[LAK ΔSCF on r2SCAN geometries] low-density a-InGaZnO4 (ρ = 5.53 g/cm³), Ga atom (neighbours O at 1.82, 1.83 and 1.87 Å; H at 1.62 Å; nearest metal Ga at 3.05 Å; 1.62 Å from the defect) at an O vacancy holding one H (charge -1; as H on metal; the missing O was bonded to 1 In, 1 Ga and 1 Zn; nearest metals Ga at 1.8 Å, Zn at 1.9 Å, In at 2.6 Å, Ga at 2.8 Å and Ga at 3.4 Å) (remark: not checked against measurements; a learned potential made the glass; metals trap two of the electrons, and in HSE06 such forms are almost never as stable as charge +1; without the cell's charged background, about 0.2 eV higher per unit of positive charge): gallium 2p core-level binding energy minus its mean value in the film without defects = 0.84 eV
[HSE06 ΔSCF on r2SCAN geometries] beta-Ga2O3 (C2/m), Ge on Ga's site, charge +1, on the Ga site with 4 O at 1.84 to 1.87 Å, atom: Ga with 4 O at 1.83 to 1.88 Å, 3.1 Å from the defect (remark: such values missed their lab check, which had only other elements): Ga 2p XPS chemical shift vs. the equivalent site in the defect-free crystal = 0.52 eV, ΔE_B(Ga 2p) relative to the perfect-crystal Ga site average = 0.56 eV
[HSE06 ΔSCF on r2SCAN geometries] amorphous phase of In-Ga-Zn-O with 1:3:2 cation stoichiometry, Ga atom (with a share of the trapped electrons; neighbours O at 1.88, 1.89 and 1.90 Å; nearest metal Ga at 2.48 Å; 1.66 Å from the defect) at an O vacancy holding one H (charge -1; as H on metal; the missing O was bonded to 1 In and 2 Ga; nearest metals Ga at 1.5 Å, Ga at 1.7 Å, In at 2.7 Å, Zn at 3.1 Å and In at 3.5 Å) (remark: not checked against measurements; a learned potential made the glass; metals trap two of the electrons, and in HSE06 such forms are almost never as stable as charge +1; without the cell's charged background, about 0.2 eV higher per unit of positive charge): gallium 2p core-level binding energy minus its mean value in the film without defects = -0.35 eV